Calculated properties

[DFT-PBEsol] MgMn2SSe2 (space group Imm2) (remark: not the ground state): volume = 23.9 Å³ per atom